Simulation summary

formula	space group	functional	result
Ti2RuCu	Fm-3m	BEEF-vdW	second-order elastic constant C44 73.59 GPa; direction-averaged Drude plasma frequency 3.877 eV; bulk resistivity × MFP, directional mean 10.72 10⁻¹⁶ Ω m²; Poisson's ratio (Voigt–Reuss–Hill average) 0.383
TiPtAl2	P4/mmm	r2SCAN meta-GGA	room-temperature resistivity 22 μΩ-cm